Task: estimate the r2SCAN result for TbFe4Al8 [#139].
Answer: real permittivity ε′ at 633 nm 0.00 and dielectric loss factor ε″ at 633 nm wavelength 18